Computed values

Calculations on the (110) surface of cubic SrTiO3 [Pm-3m] (another cut) with r²SCAN (remark: may be polar) yield a surface energy of 3.70 J m⁻².
Calculations on a (10$\bar{1}$) slab of triclinic Mo$_{7}$CrCa$_{8}$Ba$_{8}$F$_{56}$ [P1] with r2SCAN+U yield a surface energy of 0.52 J m⁻².
With r²SCAN, we obtain for a (013) slab of orthorhombic Ho$_{3}$Te$_{2}$ [Pnma] a surface energy of 0.79 J m⁻².
Calculations on a (0001) slab of hexagonal AlGaHf$_{4}$C$_{2}$ [P$\bar{6}$m2] with r²SCAN yield a surface energy of 2.07 J m⁻².
Calculations on a (10$\bar{1}$1) slab of rhombohedral Cu$_{3}$PtMg$_{2}$ [R$\bar{3}$m] with r²SCAN yield a surface energy of 1.47 J m⁻².
Calculations on a (210) slab of cubic antiperovskite PbCa$_{3}$O with r²SCAN yield a surface energy of 1.04 J m⁻².
Calculations on a (10-1)-oriented surface of VFeAs2 [P2_1/m, monoclinic] with r²SCAN yield a surface energy of 1.07 J m⁻².
With r2SCAN+U, we obtain for a (10$\bar{1}$0) slab of trigonal NiAsO$_{3}$ [P$\bar{3}$1m] a surface energy of 0.82 J m⁻².
Calculations on the (11-1) surface of SbTeSe3 [P21/m] with r2SCAN+rVV10 (remark: perhaps lowered by a distortion) yield a surface energy of 0.18 J m⁻².
With r²SCAN, we obtain for a (102) slab of orthorhombic FeScSi [Pnma] a surface energy of 1.90 J m⁻².
Calculations on a (221) slab of tetragonal ZrB$_{4}$ [P4/mbm] with r2SCAN+rVV10 yield a surface energy of 1.52 J m⁻².
With r2SCAN+rVV10, we obtain for a (511) slab of cubic ScN (remark: may be polar) a surface energy of 3.09 J m⁻².
Calculations on a (001) slab of orthorhombic NbBiO$_{4}$ with r²SCAN yield a surface energy of 0.80 J m⁻².
With r²SCAN, we obtain for a (10$\bar{1}$0) slab of trigonal In$_{3}$Ni$_{2}$ [P$\bar{3}$m1] (NSP calculation) a surface energy of 1.19 J m⁻².
With r²SCAN, we obtain for the (101) surface of La2Cu5Ga3 [P4mm] a surface energy of 1.23 J m⁻².
With r²SCAN, we obtain for the (01-12) surface of ZnIn2SnO6 [R3] a surface energy of 1.37 J m⁻².
Calculations on the (310) surface of Zr3SnN [Pm-3m] with r²SCAN (remark: perhaps lowered by a distortion) yield a surface energy of 1.29 J m⁻².
With r2SCAN+rVV10, we obtain for the (0001) surface of WSeS [P-3m1] a surface energy of 0.19 J m⁻².
With LDA, we obtain for a (331)-oriented surface of Ti2MoIr [Fm-3m, cubic] a surface energy of 3.11 J m⁻².
Calculations on a (041) slab of orthorhombic Cd$_{2}$HgY [Cmcm] with r²SCAN yield a surface energy of 0.85 J m⁻².
Calculations on the (02-21) surface of La2MgGeO6 [R-3] with r²SCAN yield a surface energy of 1.45 J m⁻².
Calculations on a (010) slab of orthorhombic Ge$_{2}$ON$_{2}$ [Cmc2$_{1}$] with r²SCAN yield a surface energy of 1.71 J m⁻².
Calculations on a (111) slab of monoclinic In$_{2}$Ag$_{2}$GeSe$_{6}$ [Cc] with r²SCAN yield a surface energy of 0.32 J m⁻².
With r²SCAN, we obtain for a (21$\bar{3}$1) slab of hexagonal GaFeU [P$\bar{6}$2m] a surface energy of 1.49 J m⁻².
With r²SCAN, we obtain for a (10$\bar{1}$0) slab of hexagonal Sc$_{5}$Ge$_{3}$ [P6$_{3}$/mcm] a surface energy of 1.59 J m⁻².
With r2SCAN+rVV10, we obtain for a (113) slab of orthorhombic MoTiB$_{2}$ [Amm2] a surface energy of 3.86 J m⁻².
Calculations on a (20$\bar{3}$) slab of monoclinic Al$_{15}$Cu$_{16}$AsSe$_{16}$S$_{16}$ [C2] with r²SCAN yield a surface energy of 0.50 J m⁻².
Calculations on a (001) slab of tetragonal PtScSr [P4/nmm] with r²SCAN yield a surface energy of 0.32 J m⁻².
Calculations on a (111) slab of B19 RhMo with r²SCAN yield a surface energy of 2.76 J m⁻².
Calculations on a (311) slab of cubic Bi$_{5}$S$_{8}$ [F$\bar{4}$3m] with r2SCAN+rVV10 yield a surface energy of 0.29 J m⁻².
With r²SCAN, we obtain for a (013) slab of orthorhombic Rh$_{2}$Y$_{7}$Te$_{2}$ [Imm2] a surface energy of 0.87 J m⁻².
With r2SCAN+rVV10, we obtain for the (101) surface of CuIn3Al8Sb12 [P1] a surface energy of 0.67 J m⁻².